Crystal, Space group, System, Method, Remark, Result
monoclinic Ag2In2S6Si(111) surface, "Cc, monoclinic", -, r²SCAN, may be polar, surface energy σ 0.43 J m-2
orthorhombic As2Sc3Se, "Immm, orthorhombic", -, GGA-PBEsol, -, crystallographic density Dx 5.10 g/cm3; formation energy ΔEcp relative to the most competing phases -3 meV per atom; D(EF) 0.29 per eV per atom
monoclinic As2Rh3Y, "C2/m, monoclinic", -, r²SCAN, -, cell volume per atom 16.7 Å^3/atom
hexagonal BMg2N3Zn, "P63/mmc, hexagonal", -, HSE, -, calculated electronic band gap 2.10 eV
trigonal Ge8MoO48Te7Zn8, "P312, trigonal", -, r2SCANh, -, calculated electronic band gap 3.86 eV
tetragonal In2N4SnZn(102) surface, "I-42m, tetragonal", -, r²SCAN, -, surface energy σ 1.62 J m-2
triclinic GaMn4O24Sb4Sr7, "P1, triclinic", -, HSE, -, net spin moment 0.03 μB/atom
pyrochlore Bi2Sn2O7, Fd-3m, (331) surface, r²SCAN, may be polar, surface energy σ 1.07 J m-2
orthorhombic F32Hg7MgRb16(100) surface, "Pmmm, orthorhombic", -, r²SCAN, -, surface energy σ 0.25 J m-2
hexagonal CoZn3, "P63/mmc, hexagonal", without spin polarization, r²SCAN, -, crystallographic density Dx 8.53 g/cm3; E_coh 2.27 eV atom⁻¹; D(EF) 0.588 per eV per atom
MnCo5Ga6, Immm, -, r²SCAN, -, bulk modulus B0 165 GPa
tetragonal Co5Fe4, "I4/mmm, tetragonal", -, r²SCAN, -, "signed spin polarisation of the current (majority +, minority −) 74 %; minimum plasma frequency over all directions 6.37 eV; maximum directional plasma frequency ωp,max 6.76 eV; ρλ product 9.0 10⁻¹⁶ Ω m²; resistivity–mean free path product along the most favorable axis 7.3 10⁻¹⁶ Ω m²; resistivity–mean free path product along the least favorable axis 10.2 10⁻¹⁶ Ω m²"
cubic Cu2NTa3, "P4132, cubic", -, r²SCAN, -, net spin moment 0.00 μB/atom
RuTeSe, P213, -, r²SCAN, -, net spin moment 0.00 μB/atom
Nb2Mn, I4/mmm, -, r²SCAN, -, modulus of rigidity 75 GPa; Young's modulus 202 GPa
tetragonal Ba4HfO12Ti3, "I4mm, tetragonal", -, r²SCAN, -, cell volume per atom 13.3 Å^3/atom